Q: What does DFT (r2SCAN) give for Li2ZnS2 in P42/nmc?
A: The ρ is 2.78 g/cm³, the decomposition energy (negative if stable) is 90 meV/atom and the cohesive energy of the solid is 3.31 eV per atom.